When Na2OsO5 (C2/c) (no spin) is calculated with DFT (r2SCAN), the formation energy is -1.3 eV per atom.